DFT results

r2SCAN+rVV10 predicts that C₂₀H₁₆F₂Ge [No. 9] has a mean atomic volume of 10.3 Å³/atom.